compound; symmetry; case; method; remark; vertical absorption energy for exciting a valence band electron to the defect at charge +6 [eV]
monoclinic HfO2; P21/c; P on O's site, on the O site with 3 Hf neighbours at a mean 2.08 Å, net spin 1 μB at charge +6 and 0 μB at charge +5, in a metastable form at charge +5; r²SCAN; "it has rearranged away from the named sites; one charge is never the lowest (negative U); an unsure charge correction; the host also self-traps holes; such energies were too low in their lab check"; 2.68